Relaxed structures from a DFT study of interstitial C near the interface of SiO2 on 4H-SiC(11-20)

They can include metastable forms and reference structures, such as a clean host or a free molecule. Learned potentials proposed many of the starting structures, and made any amorphous part.

A periodic cell (C81H4O57Si106, charge +2), relaxed in r2SCAN:
248
Lattice="10.6618 0 0 0 10.0772 0 0.455 0.5969 26.1351" pbc="T T T"
C 2.815 2.035 0.581
C 8.101 2.131 0.562
Si 6.344 7.621 0.646
C 6.506 9.508 0.559
Si 2.797 0.125 0.654
C 0.909 4.441 0.742
Si 4.564 5.186 0.72
C 4.545 7.078 0.655
Si 8.179 0.229 0.752
Si 1.062 2.586 0.79
Si 6.324 2.733 0.777
C 6.329 4.602 0.815
Si 1.119 7.712 0.814
C 1.032 9.554 0.778
Si 9.905 5.243 0.877
C 10.122 7.046 1.061
Si 5.472 0.134 2.157
C 0.103 2.006 2.227
Si 3.69 2.655 2.202
Si 8.988 2.693 2.181
C 3.666 4.541 2.235
C 7.235 7.09 2.23
Si 3.705 7.698 2.237
C 3.687 9.597 2.195
Si 0.124 0.121 2.298
C 5.453 2.025 2.252
C 8.99 4.554 2.322
Si 1.891 5.141 2.275
Si 7.222 5.201 2.325
C 1.934 7.035 2.334
Si 8.982 7.766 2.292
C 9.005 9.641 2.287
C 2.782 2.038 3.741
C 8.113 2.056 3.747
C 6.34 9.597 3.735
Si 2.803 0.143 3.766
Si 8.107 0.171 3.806
Si 1.007 2.659 3.795
Si 6.333 2.664 3.798
C 1 4.541 3.807
C 6.325 4.554 3.823
Si 4.553 5.18 3.793
Si 9.889 5.179 3.836
C 4.573 7.078 3.775
C 9.899 7.081 3.823
Si 1.018 7.693 3.835
Si 6.345 7.715 3.778
C 1.025 9.581 3.804
Si 0.12 0.146 5.341
Si 5.447 0.15 5.303
C 0.112 2.039 5.318
C 5.446 2.042 5.323
Si 3.669 2.665 5.308
Si 8.998 2.672 5.315
C 3.668 4.553 5.324
Si 1.896 5.181 5.347
C 7.224 7.086 5.319
Si 3.678 7.705 5.322
C 3.676 9.594 5.305
C 8.998 9.604 5.331
C 8.998 4.558 5.352
Si 7.22 5.189 5.352
C 1.904 7.075 5.351
Si 8.988 7.722 5.353
C 2.778 2.045 6.84
C 6.334 9.6 6.844
Si 8.109 0.158 6.869
C 8.108 2.049 6.852
Si 1.002 2.67 6.871
Si 6.332 2.671 6.869
C 1.005 4.557 6.876
C 6.334 4.559 6.877
Si 4.56 5.189 6.867
Si 9.892 5.19 6.881
C 4.565 7.084 6.851
C 9.896 7.085 6.867
Si 1.011 7.71 6.882
Si 6.336 7.713 6.861
C 1.006 9.598 6.87
Si 2.783 10.228 6.855
C 5.441 2.049 8.403
C 10.771 2.052 8.41
Si 3.664 2.672 8.388
Si 8.997 2.677 8.399
C 3.672 4.56 8.4
C 9.003 4.564 8.408
Si 1.899 5.193 8.415
Si 7.229 5.196 8.41
C 1.902 7.088 8.408
C 7.232 7.09 8.391
Si 3.677 7.712 8.391
Si 9.003 7.719 8.409
C 3.669 9.599 8.389
C 8.998 9.605 8.399
Si 5.443 10.232 8.394
Si 10.775 10.235 8.411
C 2.769 2.047 9.914
C 8.102 2.054 9.933
Si 6.328 2.678 9.947
C 6.343 4.564 9.947
Si 4.568 5.194 9.938
Si 9.902 5.199 9.937
C 4.575 7.086 9.913
C 9.907 7.093 9.932
Si 1.016 7.72 9.946
Si 6.349 7.717 9.931
C 0.998 9.611 9.946
C 6.33 9.606 9.931
Si 2.775 10.232 9.932
Si 8.106 10.237 9.937
Si 0.996 2.68 9.958
C 1.013 4.566 9.953
Si 3.65 2.674 11.443
Si 3.688 7.706 11.445
C 5.424 2.057 11.491
C 10.757 2.073 11.521
Si 8.986 2.686 11.467
C 3.681 4.555 11.474
C 9.02 4.572 11.469
Si 1.915 5.204 11.49
Si 7.244 5.2 11.475
C 1.915 7.097 11.472
C 7.266 7.095 11.456
Si 9.036 7.729 11.476
C 3.663 9.595 11.469
C 8.993 9.615 11.469
Si 5.426 10.241 11.47
Si 10.768 10.251 11.49
C 2.722 2.03 12.928
C 4.636 7.033 12.917
C 8.06 2.039 12.997
Si 6.311 2.686 13.033
C 6.362 4.563 13.033
Si 4.584 5.156 13.017
Si 9.94 5.231 12.983
C 9.942 7.113 13.017
Si 1.061 7.741 13.025
Si 6.373 7.731 12.971
C 0.986 9.617 13.024
C 6.293 9.623 13.001
Si 2.752 10.229 13.002
Si 8.072 10.22 13.003
Si 1 2.725 13.07
C 1.07 4.62 13.064
Si 8.954 2.735 14.432
Si 3.853 7.672 14.423
Si 3.538 2.602 14.453
C 9.029 4.612 14.486
Si 7.282 5.296 14.509
C 2.066 7.213 14.548
C 7.25 7.156 14.52
Si 9.01 7.7 14.547
C 3.707 9.528 14.502
C 8.973 9.556 14.485
Si 10.683 10.217 14.526
C 5.34 2.031 14.6
C 10.699 2.035 14.587
C 3.713 4.497 14.606
Si 1.977 5.328 14.618
Si 5.454 10.209 14.598
H 8.486 9.935 15.391
H 2.855 2.081 15.653
O 0.95 5.059 15.848
O 4.751 7.257 15.758
O 3.052 9.489 15.814
O 8.407 2.342 15.939
O 5.475 2.689 15.875
O 6.435 4.991 15.873
Si 10.003 5.314 15.933
O 9.692 6.925 15.87
O 0.551 9.477 15.882
O 6.193 9.461 15.857
O 0.302 2.438 15.988
Si 4.978 4.296 16
Si 6.29 7.814 15.999
Si 1.771 8.417 15.975
Si 9.634 2.805 16.924
O 9.571 4.418 17.227
O 4.366 4.621 17.439
O 1.666 7.62 17.362
O 6.935 7.499 17.457
O 9.586 2.025 18.298
Si 7.184 8.212 18.908
O 8.608 9.01 18.886
Si 4.588 4.322 19.003
Si 1.741 7.879 18.951
O 5.861 9.131 19.132
O 3.334 8.058 19.217
O 4.252 2.783 19.291
O 0.657 9.05 19.288
O 6.128 4.53 19.43
O 3.635 10.452 19.634
Si 4.413 9.078 19.846
Si 9.271 2.187 19.865
O 3.629 5.26 19.869
O 1.374 6.609 19.894
Si 9.845 9.335 19.903
O 1.815 2.241 20.115
Si 3.37 1.82 20.207
O 7.736 2.556 20.161
O 7.282 7.22 20.178
O 9.694 0.764 20.468
O 10.17 3.333 20.559
Si 6.893 3.828 20.677
Si 2.442 5.797 20.808
Si 0.98 3.136 21.156
O 9.703 8.478 21.257
O 7.81 4.961 21.36
O 4.636 8.722 21.41
O 1.653 4.559 21.476
Si 7.274 6.46 21.605
O 3.748 1.85 21.783
O 5.837 3.368 21.801
O 3.105 6.657 22.008
O 5.757 6.461 22.187
Si 4.476 7.434 22.372
Si 5.042 2.262 22.637
O 0.928 2.378 22.611
Si 9.092 8.464 22.74
O 8.229 7.099 22.761
O 5.981 0.986 22.922
O 8.148 9.668 23.214
C 10.734 8.402 23.712
O 0.646 7.366 23.8
Si 7.24 0.732 23.889
O 8.152 2.077 23.943
O 4.446 7.937 23.909
Si 0.89 3.145 24.003
O 4.559 2.862 24.053
O 0.758 9.619 24.089
O 10.123 3.817 24.236
O 2.231 3.958 24.366
O 7.654 4.593 24.457
Si 8.669 3.333 24.807
Si 3.668 3.629 25.128
O 0.888 2.086 25.325
O 6.552 10.49 25.345
O 7.414 7.433 25.44
Si 3.978 8.359 25.372
Si 0.501 10.502 25.426
O 4.304 5.068 25.545
Si 7.772 5.833 25.52
O 3.871 10.001 25.497
O 9.571 10.375 25.647
H 6.036 2.885 25.732
O 9.384 5.785 25.73
O 2.474 7.791 25.694
H 1.842 5.48 26

A periodic cell (C81H4O57Si106, charge +2), relaxed in r2SCAN:
248
Lattice="10.6618 0 0 0 10.0772 0 0.455 0.5969 26.1351" pbc="T T T"
Si 2.808 0.129 0.634
C 2.846 2.052 0.603
C 8.095 2.116 0.565
C 6.402 9.549 0.618
Si 8.108 0.209 0.742
C 4.542 7.081 0.661
C 9.999 7.164 0.659
Si 6.31 7.675 0.714
Si 1.045 2.57 0.776
Si 6.311 2.695 0.79
C 0.975 4.482 0.767
C 6.264 4.583 0.841
Si 4.489 5.203 0.766
C 1.069 9.48 0.756
Si 10.066 5.36 0.924
Si 1.181 7.641 0.853
Si 0.121 0.149 2.236
Si 5.434 0.147 2.187
Si 3.687 2.646 2.213
Si 9.022 2.691 2.158
C 8.994 4.6 2.19
C 7.248 7.112 2.224
Si 9.016 7.761 2.235
C 3.665 9.606 2.205
C 9.008 9.639 2.229
C 0.119 2.037 2.261
C 5.452 2.032 2.266
C 3.667 4.535 2.269
Si 1.919 5.152 2.336
Si 7.222 5.243 2.311
Si 3.703 7.713 2.265
C 1.96 7.016 2.355
C 2.785 2.049 3.749
C 8.131 2.077 3.719
C 6.348 9.612 3.729
Si 2.792 0.157 3.769
Si 8.121 0.18 3.778
Si 1.005 2.659 3.813
Si 6.348 2.672 3.799
C 0.998 4.547 3.819
C 6.346 4.567 3.799
Si 4.57 5.196 3.812
Si 9.912 5.219 3.821
C 4.596 7.092 3.776
C 9.902 7.106 3.761
Si 1.028 7.715 3.829
Si 6.359 7.733 3.793
C 1.019 9.597 3.763
Si 0.126 0.157 5.325
Si 5.455 0.162 5.305
C 0.121 2.048 5.328
C 5.458 2.055 5.315
Si 3.678 2.674 5.314
Si 9.012 2.678 5.307
C 3.679 4.565 5.322
C 9.004 4.569 5.307
Si 7.23 5.205 5.346
C 1.909 7.089 5.341
C 7.243 7.098 5.309
Si 3.687 7.719 5.327
Si 9.012 7.729 5.327
C 3.68 9.606 5.296
C 9.007 9.615 5.3
Si 1.906 5.196 5.36
C 2.789 2.054 6.838
C 8.12 2.06 6.835
C 4.576 7.094 6.843
C 9.906 7.098 6.845
C 6.344 9.61 6.834
Si 2.791 0.161 6.855
Si 8.12 0.165 6.857
Si 1.012 2.677 6.88
Si 6.343 2.68 6.87
C 1.014 4.566 6.871
C 6.346 4.569 6.861
Si 4.571 5.2 6.873
Si 9.906 5.206 6.869
Si 1.021 7.721 6.881
Si 6.349 7.723 6.86
C 1.014 9.608 6.851
C 5.453 2.058 8.394
C 10.782 2.058 8.407
Si 3.676 2.679 8.392
Si 9.008 2.683 8.397
C 3.683 4.567 8.393
C 9.013 4.572 8.383
Si 1.909 5.201 8.419
Si 7.239 5.204 8.406
C 1.911 7.096 8.398
C 7.243 7.098 8.38
Si 3.687 7.72 8.391
Si 9.016 7.724 8.398
C 3.678 9.607 8.38
C 9.008 9.612 8.381
Si 5.453 10.241 8.393
Si 10.784 10.242 8.406
C 2.782 2.053 9.909
C 8.114 2.06 9.924
C 1.022 4.571 9.945
C 6.354 4.571 9.934
Si 4.579 5.199 9.94
Si 9.912 5.205 9.931
C 4.584 7.092 9.903
C 9.915 7.099 9.919
Si 1.025 7.725 9.943
Si 6.358 7.723 9.926
C 1.007 9.616 9.935
C 6.34 9.612 9.921
Si 2.784 10.238 9.932
Si 8.116 10.242 9.931
Si 1.008 2.684 9.964
Si 6.339 2.682 9.95
Si 3.663 2.676 11.448
C 7.274 7.1 11.443
Si 3.697 7.709 11.441
C 5.439 2.062 11.484
C 10.768 2.076 11.515
Si 8.998 2.687 11.47
C 3.69 4.558 11.465
C 9.028 4.575 11.455
Si 1.925 5.206 11.49
Si 7.252 5.203 11.473
C 1.923 7.1 11.463
Si 9.043 7.732 11.468
C 3.672 9.598 11.46
C 9.001 9.618 11.457
Si 5.436 10.248 11.468
Si 10.776 10.254 11.488
C 2.731 2.031 12.921
C 4.643 7.032 12.904
C 8.079 2.044 12.994
Si 6.326 2.685 13.048
C 6.373 4.567 13.022
Si 4.592 5.155 13.015
Si 9.947 5.229 12.977
C 9.948 7.112 13.005
Si 1.067 7.741 13.021
Si 6.377 7.736 12.96
C 0.993 9.617 13.017
C 6.3 9.626 12.993
Si 2.759 10.23 13.002
Si 8.077 10.225 12.997
Si 1.014 2.723 13.073
C 1.076 4.619 13.055
Si 8.968 2.73 14.442
Si 3.851 7.676 14.406
Si 3.562 2.589 14.451
C 9.034 4.609 14.481
Si 7.286 5.298 14.501
C 2.068 7.204 14.537
C 7.258 7.156 14.499
Si 9.015 7.702 14.535
C 3.717 9.519 14.488
C 8.982 9.557 14.474
Si 10.69 10.217 14.524
C 5.352 2.035 14.574
C 10.713 2.035 14.59
C 3.719 4.494 14.595
Si 1.987 5.324 14.612
Si 5.444 10.218 14.593
H 8.488 9.933 15.379
H 2.859 2.075 15.641
O 4.753 7.252 15.739
O 0.955 5.054 15.838
O 3.057 9.476 15.814
O 6.196 9.457 15.844
O 5.463 2.69 15.887
O 6.436 5.002 15.863
Si 10.01 5.315 15.923
O 9.697 6.925 15.858
O 0.555 9.466 15.875
O 8.434 2.339 15.959
O 0.325 2.433 15.996
Si 4.988 4.284 15.988
Si 6.29 7.809 15.969
Si 1.779 8.408 15.964
Si 9.666 2.809 16.935
O 9.585 4.426 17.225
O 4.36 4.624 17.425
O 6.943 7.465 17.421
O 1.663 7.606 17.353
O 9.655 2.059 18.334
Si 1.721 7.821 18.943
Si 7.169 8.134 18.884
O 8.596 8.913 18.936
Si 4.571 4.334 18.984
O 5.862 9.058 19.121
O 3.278 8.132 19.242
O 0.615 8.939 19.345
O 3.944 2.915 19.355
O 6.141 4.344 19.355
O 3.834 10.516 19.686
O 1.414 6.489 19.828
Si 9.316 2.14 19.899
O 3.819 5.439 19.871
Si 4.432 9.059 19.858
Si 9.818 9.253 19.958
O 7.206 7.11 20.139
O 7.772 2.474 20.19
Si 3.303 1.793 20.281
O 1.697 1.931 20.28
O 9.688 0.694 20.473
Si 6.894 3.734 20.645
O 10.184 3.257 20.689
Si 2.504 5.724 20.752
Si 0.995 2.995 21.267
O 1.852 4.363 21.337
O 9.664 8.438 21.345
O 7.762 4.896 21.356
O 4.644 8.649 21.416
Si 7.179 6.381 21.568
O 5.819 3.301 21.759
O 3.677 1.874 21.862
O 3.034 6.616 22.016
O 5.67 6.336 22.18
Si 4.43 7.363 22.361
Si 5.003 2.27 22.658
O 0.913 2.354 22.78
O 8.048 7.083 22.754
Si 8.934 8.433 22.759
C 0.409 6.173 22.9
O 5.893 0.978 22.984
O 7.984 9.676 23.132
Si 7.173 0.737 23.919
O 0.839 6.155 23.942
O 4.446 7.87 23.91
O 10.078 8.388 23.919
O 8.061 2.124 23.97
O 4.639 2.947 24.077
Si 0.907 3.094 24.193
O 10.129 3.852 24.294
O 2.281 3.944 24.356
O 7.909 4.739 24.525
Si 8.726 3.282 24.859
Si 3.681 3.634 25.146
Si 3.969 8.345 25.356
Si 10.293 9.025 25.356
O 6.476 10.524 25.391
Si 7.385 5.857 25.487
O 7.479 7.447 25.495
O 0.988 9.927 25.515
O 3.87 9.979 25.483
O 9.157 10.155 25.547
O 0.819 2.36 25.645
O 4.311 5.095 25.56
H 6.058 2.916 25.705
O 2.488 7.717 25.688
H 1.959 5.509 26.051

A periodic cell (C81H4O57Si106, charge +2), relaxed in r2SCAN:
248
Lattice="10.6618 0 0 0 10.0772 0 0.455 0.5969 26.1351" pbc="T T T"
C 8.111 2.09 0.536
Si 2.73 0.187 0.586
C 2.796 2.096 0.585
C 4.557 7.095 0.639
Si 6.401 7.466 0.561
Si 4.548 5.178 0.721
Si 8.093 0.259 0.789
Si 0.992 2.646 0.77
Si 6.298 2.642 0.779
C 0.904 4.536 0.785
C 6.297 4.505 0.824
Si 9.87 5.286 0.794
C 9.984 7.157 0.76
C 0.95 9.535 0.771
Si 1.117 7.68 0.862
Si 3.644 2.686 2.197
Si 9.011 2.721 2.184
C 3.656 4.565 2.243
C 7.238 7.069 2.198
Si 3.705 7.697 2.24
C 3.631 9.611 2.174
C 8.968 9.624 2.25
Si 0.096 0.178 2.291
C 5.427 2.037 2.306
C 0.1 2.053 2.273
C 8.998 4.596 2.29
Si 1.877 5.173 2.294
Si 7.217 5.174 2.317
C 1.947 7.054 2.341
Si 9.007 7.725 2.279
Si 5.306 0.232 2.45
C 8.11 2.078 3.741
Si 2.755 0.177 3.796
Si 8.104 0.195 3.81
C 2.77 2.062 3.752
Si 0.989 2.688 3.82
Si 6.34 2.694 3.838
C 0.997 4.568 3.824
C 6.322 4.569 3.828
Si 4.546 5.195 3.802
Si 9.888 5.202 3.833
C 4.576 7.096 3.772
C 9.894 7.105 3.799
Si 1.016 7.712 3.836
Si 6.344 7.693 3.769
C 0.996 9.604 3.795
C 6.337 9.591 3.77
C 0.11 2.06 5.342
C 5.443 2.057 5.342
Si 3.662 2.688 5.325
Si 9.001 2.693 5.332
C 3.666 4.574 5.329
C 8.998 4.577 5.346
C 7.23 7.1 5.308
Si 3.675 7.719 5.33
Si 9.003 7.727 5.345
C 3.663 9.613 5.308
C 8.993 9.619 5.32
Si 0.112 0.171 5.355
Si 5.429 0.172 5.366
Si 1.892 5.203 5.362
Si 7.224 5.205 5.363
C 1.901 7.098 5.351
C 4.566 7.101 6.849
Si 2.774 0.17 6.876
Si 8.112 0.174 6.88
C 2.777 2.063 6.851
C 8.109 2.066 6.858
Si 1.001 2.69 6.895
Si 6.334 2.691 6.895
C 1.006 4.576 6.885
C 6.336 4.577 6.881
Si 4.561 5.206 6.88
Si 9.894 5.209 6.89
C 9.895 7.105 6.866
Si 1.01 7.726 6.893
Si 6.341 7.721 6.866
C 1.001 9.615 6.873
C 6.338 9.61 6.86
C 5.444 2.064 8.415
C 10.775 2.068 8.425
Si 3.667 2.689 8.407
Si 9.001 2.693 8.418
C 3.676 4.576 8.405
C 9.007 4.58 8.409
Si 1.901 5.209 8.431
Si 7.233 5.21 8.424
C 1.904 7.105 8.409
C 7.236 7.104 8.389
Si 3.679 7.726 8.401
Si 9.01 7.731 8.415
C 3.67 9.615 8.394
C 9 9.619 8.401
Si 5.443 10.249 8.418
Si 10.775 10.252 8.428
C 2.775 2.061 9.925
C 8.108 2.068 9.944
Si 9.906 5.213 9.949
C 4.58 7.101 9.913
C 9.911 7.107 9.935
Si 6.353 7.73 9.938
C 6.335 9.62 9.938
Si 2.778 10.247 9.948
Si 1.002 2.694 9.983
Si 6.333 2.692 9.97
C 1.018 4.58 9.96
C 6.348 4.579 9.95
Si 4.573 5.207 9.952
Si 1.02 7.733 9.956
C 1.001 9.625 9.954
Si 8.111 10.252 9.95
C 5.434 2.071 11.503
C 10.764 2.086 11.536
Si 3.658 2.686 11.465
Si 8.995 2.697 11.489
C 3.687 4.567 11.478
C 9.026 4.584 11.473
Si 1.922 5.215 11.503
Si 7.249 5.213 11.488
C 1.921 7.109 11.473
C 7.272 7.109 11.454
Si 3.695 7.718 11.452
Si 9.042 7.741 11.483
C 3.669 9.608 11.473
C 8.999 9.627 11.475
Si 5.432 10.258 11.485
Si 10.773 10.264 11.508
C 2.727 2.042 12.939
C 4.645 7.042 12.914
C 8.076 2.054 13.011
C 6.373 4.577 13.035
Si 4.592 5.166 13.025
Si 9.947 5.239 12.993
C 9.949 7.121 13.019
Si 6.378 7.747 12.971
Si 1.067 7.751 13.032
C 0.992 9.627 13.036
C 6.3 9.637 13.008
Si 2.758 10.24 13.016
Si 8.077 10.235 13.015
Si 1.011 2.732 13.098
Si 6.324 2.695 13.064
C 1.075 4.628 13.07
Si 3.858 7.687 14.418
Si 3.56 2.602 14.468
Si 8.964 2.74 14.46
C 9.036 4.619 14.495
Si 7.29 5.31 14.51
C 2.074 7.213 14.541
C 7.262 7.169 14.509
Si 9.019 7.711 14.549
C 3.721 9.529 14.497
C 8.982 9.566 14.492
Si 10.691 10.223 14.548
C 5.349 2.048 14.59
C 10.707 2.042 14.623
C 3.72 4.507 14.605
Si 1.988 5.335 14.624
Si 5.445 10.231 14.606
H 8.487 9.94 15.397
H 2.854 2.094 15.659
O 0.956 5.057 15.849
O 4.763 7.269 15.752
O 3.054 9.491 15.818
O 5.46 2.707 15.902
O 6.444 5.015 15.872
Si 10.011 5.321 15.938
O 9.701 6.932 15.871
O 0.554 9.46 15.896
O 6.199 9.473 15.857
O 0.302 2.433 16.037
O 8.412 2.357 15.972
Si 4.993 4.304 15.993
Si 6.301 7.826 15.982
Si 1.787 8.411 15.966
Si 9.633 2.82 16.964
O 9.579 4.439 17.242
O 1.714 7.579 17.336
O 4.382 4.666 17.431
O 6.979 7.497 17.427
O 9.562 2.078 18.365
Si 1.846 7.782 18.922
Si 7.242 8.124 18.904
Si 4.627 4.285 18.965
O 8.719 8.807 19
O 3.422 8.062 19.169
O 5.975 9.104 19.167
O 3.96 2.863 19.251
O 6.208 4.214 19.298
O 0.763 8.921 19.342
O 3.838 10.463 19.645
O 1.531 6.451 19.799
Si 4.51 9.039 19.839
O 3.933 5.367 19.926
Si 9.327 2.09 19.951
Si 9.968 9.194 19.976
O 7.206 7.062 20.122
Si 3.308 1.76 20.193
O 1.704 1.904 20.195
O 7.791 2.38 20.356
O 9.778 0.639 20.454
O 10.212 3.204 20.724
Si 6.91 3.691 20.655
Si 2.584 5.672 20.753
Si 1.048 2.945 21.244
O 1.907 4.312 21.293
O 7.779 4.867 21.329
O 9.935 8.389 21.396
O 4.663 8.636 21.404
Si 7.203 6.349 21.561
O 3.664 1.894 21.773
O 5.767 3.387 21.75
O 3.08 6.576 22.02
O 5.719 6.363 22.218
Si 4.455 7.362 22.369
O 7.929 9.694 22.534
Si 4.935 2.343 22.615
Si 8.942 8.445 22.643
O 8.154 7.052 22.678
O 1.048 2.299 22.755
O 5.85 1.053 22.887
C 0.405 6.154 22.862
Si 7.228 0.646 23.532
O 0.688 6.475 23.905
O 4.403 7.919 23.894
O 8.226 1.835 23.974
O 10.035 3.72 24.024
O 4.53 2.931 24.055
Si 0.875 3.121 24.122
O 9.708 8.674 24.07
O 2.212 4.044 24.322
O 7.559 4.376 24.43
Si 8.681 3.197 24.733
O 6.801 9.959 24.936
Si 3.608 3.693 25.113
O 7.368 7.191 25.366
Si 3.964 8.381 25.353
O 4.286 5.116 25.534
Si 7.725 5.612 25.487
O 3.901 10.032 25.493
O 0.77 2.479 25.616
Si 9.998 8.953 25.592
O 9.334 5.526 25.701
O 2.436 7.857 25.667
O 0.49 10.122 25.722
H 6.009 2.68 25.776
H 1.867 5.529 26.038
C 7.428 9.764 26.11

A periodic cell (C81H4O57Si106, charge +1, net moment 1 μB), relaxed in r2SCAN:
248
Lattice="10.6618 0 0 0 10.0772 0 0.455 0.5969 26.1351" pbc="T T T"
C 6.513 9.503 0.542
C 2.818 2.044 0.581
C 8.098 2.134 0.555
C 4.526 7.081 0.643
Si 6.338 7.616 0.635
Si 2.801 0.13 0.66
Si 8.184 0.232 0.742
C 0.905 4.452 0.737
Si 4.561 5.19 0.717
Si 1.062 2.597 0.79
Si 6.322 2.734 0.776
C 6.323 4.601 0.81
Si 1.096 7.704 0.804
C 1.041 9.558 0.785
Si 9.894 5.262 0.854
C 10.085 7.065 0.98
Si 5.478 0.135 2.153
C 0.104 2.014 2.225
Si 3.693 2.66 2.202
Si 8.99 2.704 2.175
C 3.666 4.546 2.231
C 7.232 7.094 2.219
Si 3.699 7.697 2.239
C 3.693 9.6 2.194
Si 0.125 0.128 2.297
C 5.456 2.026 2.251
C 8.993 4.566 2.308
Si 1.89 5.154 2.269
Si 7.224 5.208 2.317
C 1.938 7.045 2.304
Si 8.995 7.756 2.279
C 9.008 9.641 2.275
C 2.785 2.043 3.738
C 8.118 2.06 3.74
C 6.347 9.599 3.73
Si 2.807 0.148 3.764
Si 8.115 0.172 3.797
Si 1.009 2.669 3.792
Si 6.338 2.667 3.795
C 1.002 4.551 3.801
C 6.328 4.557 3.817
Si 4.558 5.186 3.79
Si 9.888 5.195 3.828
C 4.58 7.084 3.769
C 9.892 7.096 3.814
Si 1.016 7.695 3.818
Si 6.351 7.715 3.772
C 1.03 9.586 3.799
Si 0.125 0.15 5.337
Si 5.454 0.153 5.298
C 0.118 2.044 5.314
C 5.451 2.045 5.319
Si 3.674 2.67 5.305
Si 9.003 2.678 5.31
C 3.672 4.558 5.318
C 9.003 4.563 5.344
Si 1.9 5.188 5.342
Si 7.225 5.194 5.347
C 1.906 7.081 5.338
C 7.232 7.091 5.312
Si 3.682 7.708 5.316
Si 9.004 7.72 5.346
C 3.681 9.598 5.301
C 9.005 9.608 5.324
C 2.784 2.049 6.837
C 8.115 2.053 6.846
C 4.57 7.088 6.845
C 6.341 9.603 6.839
Si 8.117 0.16 6.864
Si 1.008 2.675 6.868
Si 6.338 2.675 6.867
C 1.01 4.562 6.87
C 6.34 4.563 6.872
Si 4.566 5.193 6.864
Si 9.897 5.197 6.877
C 9.901 7.092 6.868
Si 1.016 7.713 6.876
Si 6.344 7.715 6.855
C 1.012 9.602 6.864
Si 2.789 10.232 6.852
C 5.448 2.053 8.399
C 10.778 2.055 8.406
Si 3.671 2.675 8.387
Si 9.003 2.68 8.397
C 3.679 4.563 8.396
C 9.01 4.568 8.401
Si 1.905 5.196 8.412
Si 7.235 5.199 8.408
C 1.908 7.092 8.402
C 7.238 7.093 8.387
Si 3.683 7.714 8.387
Si 9.013 7.72 8.406
C 3.675 9.602 8.385
C 9.005 9.608 8.394
Si 5.45 10.236 8.391
Si 10.781 10.238 8.408
C 2.778 2.05 9.911
C 8.11 2.057 9.929
Si 6.334 2.68 9.949
C 1.02 4.569 9.949
C 6.35 4.568 9.942
Si 4.574 5.196 9.938
Si 9.907 5.202 9.935
C 4.581 7.089 9.908
C 9.913 7.096 9.931
Si 1.022 7.722 9.943
Si 6.355 7.72 9.927
C 1.005 9.613 9.942
C 6.337 9.61 9.927
Si 2.782 10.234 9.93
Si 8.113 10.24 9.934
Si 1.005 2.682 9.958
Si 3.659 2.675 11.447
Si 3.696 7.708 11.443
C 5.434 2.061 11.489
C 10.765 2.075 11.516
Si 8.994 2.687 11.467
C 3.688 4.557 11.47
C 9.026 4.574 11.464
Si 1.922 5.205 11.489
Si 7.248 5.203 11.476
C 1.921 7.098 11.469
C 7.271 7.1 11.453
Si 9.042 7.731 11.473
C 3.67 9.597 11.465
C 8.999 9.617 11.465
Si 5.433 10.246 11.469
Si 10.774 10.253 11.488
C 2.728 2.032 12.926
C 4.641 7.033 12.913
C 8.072 2.044 12.989
Si 6.321 2.686 13.047
C 6.37 4.569 13.029
Si 4.589 5.157 13.017
Si 9.945 5.231 12.979
C 9.947 7.112 13.014
Si 1.067 7.741 13.024
Si 6.376 7.737 12.968
C 0.992 9.617 13.021
C 6.297 9.627 12.999
Si 2.758 10.23 13.003
Si 8.075 10.224 12.999
Si 1.011 2.723 13.071
C 1.075 4.62 13.06
Si 8.962 2.734 14.427
Si 3.854 7.679 14.416
Si 3.558 2.593 14.454
C 9.032 4.612 14.482
Si 7.284 5.301 14.505
C 2.069 7.206 14.546
C 7.256 7.162 14.516
Si 9.014 7.703 14.541
C 3.717 9.521 14.492
C 8.979 9.558 14.48
Si 10.688 10.216 14.523
C 5.347 2.039 14.578
C 10.704 2.034 14.586
C 3.718 4.498 14.604
Si 1.984 5.326 14.616
Si 5.442 10.223 14.594
H 8.488 9.935 15.384
H 2.856 2.08 15.646
O 0.953 5.053 15.845
O 4.758 7.264 15.754
O 3.054 9.482 15.818
O 8.41 2.343 15.936
O 5.461 2.694 15.892
O 6.44 5.005 15.872
Si 10.007 5.312 15.925
O 9.695 6.923 15.867
O 0.553 9.469 15.878
O 6.195 9.471 15.851
O 0.305 2.433 15.996
Si 4.99 4.288 15.995
Si 6.294 7.824 15.992
Si 1.778 8.412 15.969
Si 9.635 2.804 16.919
O 9.575 4.419 17.224
O 4.381 4.639 17.439
O 1.671 7.619 17.363
O 6.945 7.515 17.457
O 9.577 2.031 18.301
Si 1.76 7.878 18.949
Si 7.203 8.211 18.913
O 8.632 9.001 18.909
Si 4.606 4.321 18.992
O 5.884 9.135 19.146
O 3.355 8.058 19.209
O 4.249 2.786 19.281
O 0.676 9.045 19.298
O 6.148 4.512 19.427
O 3.656 10.452 19.637
Si 4.429 9.076 19.846
Si 9.28 2.181 19.87
O 3.665 5.262 19.879
O 1.403 6.605 19.894
Si 9.87 9.326 19.927
O 1.819 2.23 20.115
Si 3.378 1.82 20.203
O 7.748 2.544 20.189
O 7.302 7.218 20.188
O 9.716 0.762 20.474
O 10.181 3.329 20.564
Si 6.904 3.823 20.685
Si 2.469 5.792 20.808
Si 0.992 3.128 21.158
O 9.741 8.478 21.286
O 7.824 4.958 21.361
O 4.649 8.712 21.407
O 1.669 4.553 21.468
Si 7.302 6.46 21.616
O 3.756 1.869 21.776
O 5.845 3.38 21.811
O 3.127 6.635 22.023
O 5.789 6.476 22.209
Si 4.491 7.434 22.377
Si 5.046 2.267 22.638
O 0.939 2.383 22.621
O 8.284 7.069 22.772
Si 9.128 8.444 22.762
O 5.984 0.989 22.912
O 1.605 9.537 23.012
O 8.129 9.642 23.17
O 10.407 8.508 23.808
C 0.742 9.461 23.833
Si 7.249 0.715 23.868
O 8.162 2.062 23.929
O 4.453 7.941 23.91
Si 0.894 3.161 24.006
O 4.555 2.861 24.053
O 10.113 3.81 24.21
O 2.236 3.979 24.356
O 7.63 4.575 24.443
Si 8.661 3.327 24.797
Si 3.669 3.634 25.128
O 0.901 2.126 25.35
O 6.559 10.481 25.326
O 7.406 7.418 25.431
Si 3.955 8.366 25.362
Si 0.519 10.528 25.439
O 4.303 5.075 25.538
Si 7.763 5.818 25.509
O 3.866 10.008 25.497
O 2.414 7.831 25.616
O 9.585 10.417 25.624
H 6.031 2.879 25.735
O 9.372 5.729 25.71
H 1.85 5.487 26
